Calculations on rhombohedral Ba2PCl (space group R-3m) (+4.5% uniaxial strain along [1-100]) with GLLB-SC yield a calculated minimum direct band gap of 2.450 eV.